Task: estimate the optB88-vdW//rev-vdW-DF2 result for the reaction MoO2(acac)2(g) + 1/2 N2O(g) → Mo(s) + 7/2 CH3CHO(g) + 3 CO(g) + 1/2 N2(g) (acac: acetylacetonate) (remark: this method missed its lab check, putting depositions too far uphill).
Answer: electronic contribution to the reaction energy 5.60 eV, Gibbs free energy change at 200 °C for gaseous reactants and products each at 1 bar 0.73 eV, Gibbs free energy change at 300 °C for gaseous reactants and products each at 1 bar -0.18 eV and Gibbs free energy change at 400 °C for gaseous reactants and products each at 1 bar -1.08 eV

Task: estimate the optB88-vdW//rev-vdW-DF2 result for the reaction IrF6(g) + 3/2 SiHCl3(g) + 3/2 H2(g) → Ir(s) + 3/2 SiF4(g) + 9/2 HCl(g) (remark: this method missed its lab check, putting depositions too far uphill).
Answer: electronic contribution to the reaction energy -9.88 eV, Gibbs free energy change at 200 °C for gaseous reactants and products each at 1 bar -11.18 eV, Gibbs free energy change at 300 °C for gaseous reactants and products each at 1 bar -11.44 eV and Gibbs free energy change at 400 °C for gaseous reactants and products each at 1 bar -11.71 eV

Q: What does RPBE//rev-vdW-DF2 give for the reaction WBr5(g) + 9/2 SiH4(g) → WSi2(s) + 5/2 SiBr2(g) + 9 H2(g) (remark: this method missed its lab check, putting depositions too far uphill)?
A: The electronic contribution to the reaction energy is -0.50 eV, the Gibbs free energy change at 200 °C for gaseous reactants and products each at 1 bar is -4.23 eV, the Gibbs free energy change at 300 °C for gaseous reactants and products each at 1 bar is -4.93 eV and the Gibbs free energy change at 400 °C for gaseous reactants and products each at 1 bar is -5.64 eV.

Task: estimate the rev-vdW-DF2 result for the reaction Co(acac)2(g) + SiCl4(g) + 3 H2(g) → CoSi(s) + 2 CH2CCHCCH(g) + 4 HCl(g) + 4 H2O(g) (acac: acetylacetonate) (remark: this method missed its lab check, putting depositions too far uphill).
Answer: electronic contribution to the reaction energy 9.11 eV, Gibbs free energy change at 200 °C for gaseous reactants and products each at 1 bar 4.57 eV, Gibbs free energy change at 300 °C for gaseous reactants and products each at 1 bar 3.68 eV and Gibbs free energy change at 400 °C for gaseous reactants and products each at 1 bar 2.79 eV

Q: What does r2SCAN+rVV10//rev-vdW-DF2 give for the reaction NbF5(g) + 13/4 SiH4(g) → NbSi2(s) + 5/4 SiF4(g) + 13/2 H2(g) (remark: this method missed its lab check, putting depositions too far uphill)?
A: The electronic contribution to the reaction energy is -3.97 eV, the Gibbs free energy change at 200 °C for gaseous reactants and products each at 1 bar is -5.62 eV, the Gibbs free energy change at 300 °C for gaseous reactants and products each at 1 bar is -5.93 eV and the Gibbs free energy change at 400 °C for gaseous reactants and products each at 1 bar is -6.25 eV.

Q: What does optB88-vdW//rev-vdW-DF2 give for the reaction Ru(acac)2(CO)2(g) + 2 SiH4(g) → Ru(s) + 2 SiH3OC(CH3)(CHC(CH3)(O))(g) + 1/2 C2H4(g) + CO2(g) (acac: acetylacetonate) (remark: this method missed its lab check, putting depositions too far uphill)?
A: The electronic contribution to the reaction energy is -0.76 eV, the Gibbs free energy change at 200 °C for gaseous reactants and products each at 1 bar is -1.07 eV, the Gibbs free energy change at 300 °C for gaseous reactants and products each at 1 bar is -1.16 eV and the Gibbs free energy change at 400 °C for gaseous reactants and products each at 1 bar is -1.26 eV.

Q: What does RPBE//rev-vdW-DF2 give for the reaction 3 RuSi(s) + Ru(acac)3(g) → 3 SiO2(s) + 4 Ru(s) + 39/4 C(s) + 21/4 CH4(g) (acac: acetylacetonate) (remark: this method missed its lab check, putting depositions too far uphill)?
A: The electronic contribution to the reaction energy is -13.16 eV, the Gibbs free energy change at 200 °C for gaseous reactants and products each at 1 bar is -15.22 eV, the Gibbs free energy change at 300 °C for gaseous reactants and products each at 1 bar is -15.58 eV and the Gibbs free energy change at 400 °C for gaseous reactants and products each at 1 bar is -15.92 eV.

Q: What does rev-vdW-DF2 give for the reaction TaF5(g) + H2(g) + NH3(g) → TaN(s) + 5 HF(g) (remark: this method missed its lab check, putting depositions too far uphill)?
A: The electronic contribution to the reaction energy is 3.53 eV, the Gibbs free energy change at 200 °C for gaseous reactants and products each at 1 bar is 2.40 eV, the Gibbs free energy change at 300 °C for gaseous reactants and products each at 1 bar is 2.16 eV and the Gibbs free energy change at 400 °C for gaseous reactants and products each at 1 bar is 1.92 eV.

Q: What does rev-vdW-DF2 give for the reaction 1/2 [Cu(iPr-amd)]2(g) + 3 AlH3(N(CH3)3)(g) → CuAl2(s) + AlH2(iPr-amd)(g) + 3 N(CH3)3(g) + 7/2 H2(g) (iPr-amd: N,N'-diisopropylacetamidinate) (remark: this method missed its lab check, putting depositions too far uphill)?
A: The electronic contribution to the reaction energy is -1.60 eV, the Gibbs free energy change at 200 °C for gaseous reactants and products each at 1 bar is -4.26 eV, the Gibbs free energy change at 300 °C for gaseous reactants and products each at 1 bar is -4.77 eV and the Gibbs free energy change at 400 °C for gaseous reactants and products each at 1 bar is -5.29 eV.

Task: estimate the RPBE//rev-vdW-DF2 result for the reaction Rh(CH2CHCHCH2)Cp(g) + 25/2 H2(g) → Rh(s) + 9 CH4(g) (remark: this method missed its lab check, putting depositions too far uphill).
Answer: electronic contribution to the reaction energy -11.78 eV, Gibbs free energy change at 200 °C for gaseous reactants and products each at 1 bar -7.75 eV, Gibbs free energy change at 300 °C for gaseous reactants and products each at 1 bar -7.31 eV and Gibbs free energy change at 400 °C for gaseous reactants and products each at 1 bar -6.83 eV

Q: What does RPBE//rev-vdW-DF2 give for the reaction 1/2 TiSi2(s) + SiH2I2(g) → 2 Si(s) + 1/2 TiI4(g) + H2(g) (remark: this method missed its lab check, putting depositions too far uphill)?
A: The electronic contribution to the reaction energy is -0.18 eV, the Gibbs free energy change at 200 °C for gaseous reactants and products each at 1 bar is -0.37 eV, the Gibbs free energy change at 300 °C for gaseous reactants and products each at 1 bar is -0.41 eV and the Gibbs free energy change at 400 °C for gaseous reactants and products each at 1 bar is -0.44 eV.

Task: estimate the rev-vdW-DF2 result for MoSi2(s) formation via MoF5(g) + 13/2 SiH2Cl2(g) → MoSi2(s) + 13/4 SiCl4(g) + 5/4 SiF4(g) + 13/2 H2(g) (remark: this method missed its lab check, putting depositions too far uphill).
Answer: electronic contribution to the reaction energy -7.55 eV, Gibbs free energy change at 200 °C for gaseous reactants and products each at 1 bar -8.58 eV, Gibbs free energy change at 300 °C for gaseous reactants and products each at 1 bar -8.74 eV and Gibbs free energy change at 400 °C for gaseous reactants and products each at 1 bar -8.92 eV

Q: What does optB88-vdW//rev-vdW-DF2 give for the reaction 13/3 Al(CH3)3(g) + TiI4(g) + 13/2 H2(g) → Al3Ti(s) + 4/3 AlI3(g) + 13 CH4(g) (remark: this method missed its lab check, putting depositions too far uphill)?
A: The electronic contribution to the reaction energy is -8.70 eV, the Gibbs free energy change at 200 °C for gaseous reactants and products each at 1 bar is -7.83 eV, the Gibbs free energy change at 300 °C for gaseous reactants and products each at 1 bar is -7.88 eV and the Gibbs free energy change at 400 °C for gaseous reactants and products each at 1 bar is -7.87 eV.

Q: What does optB88-vdW//rev-vdW-DF2 give for the reaction Ni(CH2CHCH2)Cp(g) + 2 SiH4(g) → NiSi2(s) + 4 C2H2(g) + 5 H2(g) (remark: this method missed its lab check, putting depositions too far uphill)?
A: The electronic contribution to the reaction energy is 6.80 eV, the Gibbs free energy change at 200 °C for gaseous reactants and products each at 1 bar is 2.27 eV, the Gibbs free energy change at 300 °C for gaseous reactants and products each at 1 bar is 1.46 eV and the Gibbs free energy change at 400 °C for gaseous reactants and products each at 1 bar is 0.62 eV.

Q: What does RPBE//rev-vdW-DF2 give for the reaction Ru(Me-amd)2(CO)2(g) + 3 [Al(N(CH3)2)3]2(g) → RuAl6(s) + 2 CH3CHNCH3(g) + 9 HN(CH3)2(g) + 9 CH3NCH2(g) + CH2NH(g) + HCN(g) + 2 CO(g) (Me-amd: N,N'-dimethylacetamidinate) (remark: this method missed its lab check, putting depositions too far uphill)?
A: The electronic contribution to the reaction energy is 14.66 eV, the Gibbs free energy change at 200 °C for gaseous reactants and products each at 1 bar is -2.74 eV, the Gibbs free energy change at 300 °C for gaseous reactants and products each at 1 bar is -6.05 eV and the Gibbs free energy change at 400 °C for gaseous reactants and products each at 1 bar is -9.33 eV.

Task: estimate the r2SCAN+rVV10//rev-vdW-DF2 result for the reaction 2 RuCp2(g) + 3 SiH3CH3(g) → Ru2Si3(s) + 23/2 C2H2(g) + 15/2 H2(g) (remark: this method missed its lab check, putting depositions too far uphill).
Answer: electronic contribution to the reaction energy 25.28 eV, Gibbs free energy change at 200 °C for gaseous reactants and products each at 1 bar 13.71 eV, Gibbs free energy change at 300 °C for gaseous reactants and products each at 1 bar 11.64 eV and Gibbs free energy change at 400 °C for gaseous reactants and products each at 1 bar 9.54 eV

Task: estimate the r2SCAN+rVV10//rev-vdW-DF2 result for the reaction Ti(CH3)2Cp2(g) + 2 SiH3CH3(g) → TiSi2(s) + 14/5 CpH(g) + 28/5 H2(g) (remark: this method missed its lab check, putting depositions too far uphill).
Answer: electronic contribution to the reaction energy 3.64 eV, Gibbs free energy change at 200 °C for gaseous reactants and products each at 1 bar 0.01 eV, Gibbs free energy change at 300 °C for gaseous reactants and products each at 1 bar -0.62 eV and Gibbs free energy change at 400 °C for gaseous reactants and products each at 1 bar -1.24 eV

Task: estimate the RPBE//rev-vdW-DF2 result for the reaction 3 Al(CH3)3(g) + 1/2 [ScBr3]2(g) → Al3Sc(s) + 3 C2H6(g) + 3 CH3Br(g) (remark: this method missed its lab check, putting depositions too far uphill).
Answer: electronic contribution to the reaction energy 2.11 eV, Gibbs free energy change at 200 °C for gaseous reactants and products each at 1 bar 1.91 eV, Gibbs free energy change at 300 °C for gaseous reactants and products each at 1 bar 1.81 eV and Gibbs free energy change at 400 °C for gaseous reactants and products each at 1 bar 1.74 eV